Zn(C2H5)2 on Ru(0001) precovered with C5HF6O2 (hfac) at 1.3 per nm² (1.59 nm² cell, hfac: hexafluoroacetylacetonate) was studied in r²SCAN+rVV10//rev-vdW-DF2 (remark: the same calculation in rev-vdW-DF2 missed its lab check on clean surfaces; an adsorbed state may be short-lived; it may split as it lands), where its adsorption energy, with more negative values meaning stronger binding equals -0.65 eV.

Within optB86b-vdW, monolayer HfS2 supported by a polar CuBiP2S6 monolayer (√3×√3 supercell stacked on 1×1 with a 30° rotation, lattice mismatch taken up by the polar layer, whose dipole points towards the HfS2 on its side with Cu) (remark: not checked against measurements) is found to have an interlayer separation measured between the facing planes of atoms of 3.030 Å and an electrostatic potential step ΔV (upper minus lower vacuum) of 0.265 V.